Computed values

Formula; Space group; System; Functional; Remark; Result
Sc-Nb-Fe compound ScNb2Fe9; #166; -; r²SCAN + spin-orbit coupling; -; "MAE/V 0.43 MJ/m³; MCA energy 0.049 meV per magnetic atom; magnetic anisotropy field HK 0.83 T; magnetic hardness parameter κ 0.57; theoretical (BH)_max 336 kJ/m³"
NbCoRuSn; F-43m; -; r²SCAN; -; "mean atomic spin moment of cobalt including its induced spin density 1.9 μ_B; mean atomic spin moment of ruthenium including its induced spin density 0.25 μ_B"
In0.4375Al0.5625P/GaAs0.625P0.375 on GaAs(001); -; -; HSE06 + spin-orbit coupling; -; conduction band step from In0.4375Al0.5625P to GaAs0.625P0.375 0.040 eV
Bi2Te2Se (0001) (R-3m)/La3TaO7 (110) (Cmcm) stack; -; -; r²SCAN+rVV10 with HSE06 band edges; this method missed its lab check; conduction band step from La3TaO7 to Bi2Te2Se -3.73 eV
Fe0.59Co0.09B0.32 metallic glass; -; -; r²SCAN; "a learned potential made the glass; the density missed its lab check"; "mean coordination by solid-angle shells 11.920; mean bond length by solid-angle shells 2.392 Å"
rhombohedral bismuth(III) telluride; #166; electrons; r²SCAN + spin-orbit coupling; The undoped crystal's own electrons and holes change the coefficient by 10 μV/K or more up to 10¹⁹ per cm³ at 300 K, up to 10¹⁹ at 600 K and up to 10²⁰ at 900 K, and the second set's often at heavier doping and lower temperature too. Those values, of which some even have their sign reversed, hang on the gap, and on giving electrons and holes the same relaxation time. r2SCAN usually makes a gap too narrow. HSE06 gives these bands a gap of 0.09 eV; "thermoelectric power at 900 K and a carrier density of 1e+18 cm⁻³ 11 μV/K; thermoelectric power at 900 K and a carrier density of 1e+19 cm⁻³ -6 μV/K"
YAuGeTe3; #11; -; r²SCAN+rVV10; -; "gold electric field gradient (Vzz) 29.1 ×10²¹ V/m²; Au-site field-gradient asymmetry parameter 0.51; Au NQCC (absolute value) 385 MHz; highest ν_NQR(Au) 201 MHz"
C4H5LiO2; #15; electrons; r²SCAN + spin-orbit coupling; The electrons are so heavy that they may hop rather than move in bands, which the calculation assumes; "maximum power factor per unit relaxation time (PF/τ) at 300 K 9.1 ×10¹⁰ W/(m K² s); maximum power factor per unit relaxation time (PF/τ) at 600 K 9.0 ×10¹⁰ W/(m K² s); maximum power factor per unit relaxation time (PF/τ) at 900 K 7.6 ×10¹⁰ W/(m K² s)"